Computed values

Formula & Space group & System & Method & Result \\
\hline
AgC2N3 & Pnma & under uniaxial strain of -3% in the [001] direction, other dimensions fixed & PBEsol & energy relative to the unstrained cell 0.576 meV/atom; uniaxial stress, positive in tension -0.391 GPa \\
BaMgBiF & P4/nmm & - & PBEsol & elastic constant C33 45.13 GPa; elastic constant C44 28.67 GPa; Poisson's ratio (Hill average) 0.251; longitudinal speed of sound in a polycrystal 3.378 km/s; transverse speed of sound in a polycrystal 1.948 km/s; elastic Debye temperature 217.1 K \\
Li2AlBSe4 & I-4 & - & AK13 & hole mass (harmonic mean over directions) 0.679 m_e \\
Bi2PS & R-3m & - & HSE06 & lowest optical phonon at the zone centre (negative if imaginary) -54.81 cm⁻¹ \\